{"compound": "hfac loss from BOC(CF3)(CHC(CF3)(O))* to give B* and hfac* on Rh(100)", "system": "hfac: hexafluoroacetylacetonate", "method": "rev-vdW-DF2", "B-O distance in the transition state (breaking bond) [Å]": 2.00, "magnitude of the transition state's imaginary frequency (rigid slab) [cm-1]": 308, "net Bader charge on the adsorbate in the transition state [e]": -0.68, "zero-point correction to the forward barrier [eV]": -0.04}